With r²SCAN, we obtain for NaFeO3 (R-3) a density of 3.87 g/cm³, an energy above competing phases of -46 meV/atom and a cohesive energy of 4.35 eV/atom.